First-principles data

Crystal; System; Method; Remark; O-H bond length within the adsorbate [Å]
CH₂CH₂OH adsorbed on the Mo(110) surface with 2.3 preadsorbed acetylacetonate ligands per nm²; 1.75 nm² cell, acac: acetylacetonate; rev-vdW-DF2; the layer has a lower arrangement that the search missed; 0.98